{"compound": "KBaSiO3(OH)", "space_group": "P21", "method": "r2SCAN + SOC", "spin-orbit-induced spin splitting in the valence band [meV]": 0.00, "α (VB spin splitting) [eV Å]": 0.05, "energy separation of the spin-split conduction bands [meV]": 0.00}
{"compound": "C4H4N6S4Zn", "space_group": "P212121", "method": "r2SCAN + SOC", "spin-orbit-induced spin splitting in the valence band [meV]": 0.00, "energy separation of the spin-split conduction bands [meV]": 2}
{"compound": "AgZrO(PO4)", "space_group": "C2/c", "method": "r2SCAN + SOC", "spin-orbit-induced spin splitting in the valence band [meV]": 0.00, "α (VB spin splitting) [eV Å]": 0.00, "energy separation of the spin-split conduction bands [meV]": 0.00, "conduction-band spin-splitting constant α [eV Å]": 0.00}
{"compound": "RaPdCl6", "space_group": "R-3m", "method": "r2SCAN + SOC", "spin-orbit-induced spin splitting in the valence band [meV]": 0.00, "α (VB spin splitting) [eV Å]": 0.00, "energy separation of the spin-split conduction bands [meV]": 0.00, "conduction-band spin-splitting constant α [eV Å]": 0.00}
{"compound": "(NH4)2TiF6", "space_group": "P-3m1", "method": "r2SCAN + SOC", "spin-orbit-induced spin splitting in the valence band [meV]": 0.00, "α (VB spin splitting) [eV Å]": 0.00, "energy separation of the spin-split conduction bands [meV]": 0.00, "conduction-band spin-splitting constant α [eV Å]": 0.00}
{"compound": "NaGa2VO6", "space_group": "C2/c", "method": "r2SCAN + SOC", "spin-orbit-induced spin splitting in the valence band [meV]": 0.00, "α (VB spin splitting) [eV Å]": 0.00, "energy separation of the spin-split conduction bands [meV]": 0.00, "conduction-band spin-splitting constant α [eV Å]": 0.00}
{"compound": "KSb4O6I", "space_group": "P6/mmm", "method": "r2SCAN + SOC", "spin-orbit-induced spin splitting in the valence band [meV]": 0.00, "α (VB spin splitting) [eV Å]": 0.00, "energy separation of the spin-split conduction bands [meV]": 0.00, "conduction-band spin-splitting constant α [eV Å]": 0.00}
{"compound": "AgPbCuO4", "space_group": "Imma", "method": "r2SCAN + SOC", "spin-orbit-induced spin splitting in the valence band [meV]": 0.00, "α (VB spin splitting) [eV Å]": 0.00, "energy separation of the spin-split conduction bands [meV]": 0.00, "conduction-band spin-splitting constant α [eV Å]": 0.00}
{"compound": "BaSrMgSbP", "space_group": "Cmc21", "method": "r2SCAN + SOC", "spin-orbit-induced spin splitting in the valence band [meV]": 9, "α (VB spin splitting) [eV Å]": 0.46, "energy separation of the spin-split conduction bands [meV]": 0.00, "conduction-band spin-splitting constant α [eV Å]": 0.10}
{"compound": "Cs2Ag2ZrS4", "space_group": "P42/mcm", "method": "r2SCAN + SOC", "spin-orbit-induced spin splitting in the valence band [meV]": 0.00, "α (VB spin splitting) [eV Å]": 0.00, "energy separation of the spin-split conduction bands [meV]": 0.00, "conduction-band spin-splitting constant α [eV Å]": 0.00}
{"compound": "Cs4K2SbAs", "space_group": "P-6m2", "method": "r2SCAN + SOC", "spin-orbit-induced spin splitting in the valence band [meV]": 0.00, "energy separation of the spin-split conduction bands [meV]": 0.00}
{"compound": "BaPtP2O7", "space_group": "Pnma", "method": "r2SCAN + SOC", "spin-orbit-induced spin splitting in the valence band [meV]": 0.00, "α (VB spin splitting) [eV Å]": 0.00, "energy separation of the spin-split conduction bands [meV]": 0.00, "conduction-band spin-splitting constant α [eV Å]": 0.00}